Calculated properties

PBEsol + transition-state theory with r2SCAN vibrations predicts that the molybdenum self-interstitial in Al$_8$Mo$_3$ (#12) (lattice parameter β = 101 deg) (remark: the same calculation in r2SCAN missed its lab check on diffusion in compounds; its lowest form is Mo on Al's site plus Al interstitial; a lower path may exist) has a log10 of the defect's own diffusion coefficient in cm²/s at 300 °C (along a) of -10.0.